crystal & space group & system & method & remark & result & lab value \\
\hline
Cu2MnSnTe4 & I-42m & at 4 GPa & PBEsol & - & a 5.947 Å; c-axis lattice parameter 11.90 Å; mass per unit volume 6.399 g/cm^3; mean NN distance 2.537 Å; mean distance between the tin site and the 4 closest atoms 2.781 Å & Cu2MnSnTe4 (tetragonal, I-42m) at ambient pressure: a = 6.049, c = 12.098 Å \\
Hf$_{3}$Nb$_{2}$C$_{5}$ & R-3m & under an applied pressure of 5 GPa & optB88-vdW & - & density of states within about 0.2 eV of the Fermi energy 0.292 states/eV per atom & - \\
TaNb$_{2}$AsO$_{10}$ & Pm & under an applied pressure of 12 GPa & PET-MAD-S 1.6 (machine-learned potential) & - & atomic volume 12.5 Å³/atom & - \\
Co$_{2}$PtNi$_{5}$ & P4/mmm & - & PBEsol & - & net magnetic moment μ 0.92 μB per atom & - \\
Pb$_{6}$SeS$_{2}$Te$_{3}$ & P31m & - & PBE+rVV10L & - & atomic volume 38.9 Å³/atom & - \\
TlAlH$_{4}$ & I4/mcm & - & PBE & - & atomic volume 12.2 Å³/atom & - \\
Mo3ReS6Se2 & P3m1 & - & PBE & - & density of states within about 0.4 eV of the Fermi energy 0.213 states/eV per atom & - \\
Mn$_{3}$PtZn$_{4}$ & Cmmm & - & LDA & - & density of states within about 0.2 eV of the Fermi energy 0.687 states/eV per atom; spin polarization around the Fermi energy -42.74 %; largest atomic spin magnetic moment 2.884 Bohr magnetons & - \\
Pb3S2Te & I4/mmm & - & PBE & - & theoretical direct gap E$_{g}$,dir 0.318 eV & - \\
TiP & P6$_{3}$/mmc & - & PBE & - & formation energy from the elements -1.21 eV per atom & formation enthalpy = -282.8 kJ/mol (298 K, relative to red phosphorus) \\
Bi-IV & Cmce & +1.8% [010]/[100] shear strain & PBE & - & strain energy per atom 0.561 meV atom⁻¹; shear stress 0.270 GPa & - \\
W2V2Ge3Si5 & Pm & - & LDA & - & density of states within about 0.4 eV of the Fermi energy 0.328 states/eV per atom & - \\
GaB$_{2}$P$_{3}$ & Cmc2$_{1}$ & +2.4% (100) biaxial strain & PBEsol & - & atomic volume 14.8 Å³/atom & - \\
α-Ti & - & - & GFN1-xTB (tight binding) & without LO-TO splitting & maximum zone-center phonon frequency (no LO-TO splitting) 305 cm⁻¹ & - \\
BaZrTe$_{3}$ & P6$_{3}$/mmc & - & PBE & - & formation energy from the elements -1.18 eV per atom & - \\
PdCo$_{4}$Si$_{10}$ & I4/mmm & - & MACE-MPA-0 (machine-learned potential) & - & formation energy from the elements -0.43 eV per atom & - \\